First-principles data

| compound | space group | system | method | remark | transition level above valence band (-4/-5) [eV] | transition level below conduction band (-4/-5) [eV] |
|---|---|---|---|---|---|---|
| monoclinic HfO2 | P21/c | Ir on Hf's site, net spin 1 μB at charge -4 and 0 μB at charge -5, in a metastable form at charge -5 | DFT (r2SCAN) | one charge is never the lowest (negative U); an unsure charge correction; this method missed its lab check | 4.43 | 0.15 |